cubic AlCr₄LiS₈ (F4̄3m, cubic) by HSE06 hybrid DFT => calculated energy gap 2.58 eV